Calculated properties

## Si3≡C• dangling bond near the SiO2/4H-SiC polar-face interfaces, model 4, 0.8 Å into the 4H-SiC from interface 2, the C face, (000-1), of 4H-SiC against SiO2, total charge 0, reaction: C• + H2 → C-H + H
DFT-r2SCAN results
remark: one path at one site in one model; the products have a lower arrangement; the same calculation in HSE06 missed its lab check
energy of the final state with respect to the neutral dangling bond plus free H2: 0.60 eV

## an N dangling bond (backed by three Ga) near the interface of Al2O3 on GaN(0001), 1.1 Å into the GaN from interface 2, the N face, (000-1), of GaN against Al2O3, total charge 0, reaction: N• + H2 → N-H + H
HISS results
remark: one path at one site in one model; the released atom ends up bonded, not free; not checked against measurements
energy of the final state with respect to the neutral dangling bond plus free H2: -0.11 eV
reaction energy for infinitely separated reactants and products: -0.34 eV